Calculated properties

| crystal | theory | E − E_start [eV] |
|---|---|---|
| Si: silicon with 2 B added and 3 Si removed, structure 276f26 | PBEsol | 0.04 |